r2SCAN meta-GGA gives V at the Σ3 (111)[1-10] symmetric tilt grain boundary in fcc Cu (one solute atom per 0.66 nm²) (remark: only its sign was checked against measurements) a ΔW_sep per solute atom (Rice-Wang), solute at the most stable site of either fracture surface, negative for embrittlement of -0.03 eV and a change in work of separation per unit area (solute at its most stable site on either fracture surface) of -0.01 J m⁻². DFT (PBEsol) gives P substituted for Si at the coincidence interface of tetragonal MoSi₂(110) and the TiN(001) surface (one solute atom per 1.06 nm², matched at 6:12 surface cells, rotated by 1.7°, TiN strained by 2.7% and -3.8%) (remark: the same calculation in r2SCAN missed its lab check; an idealized interface, with no sites tried inside the TiN) a Δ(2γ_int) per solute atom in the Rice-Wang model, solute on the TiN fracture surface (negative = embrittling) of 2.04 eV.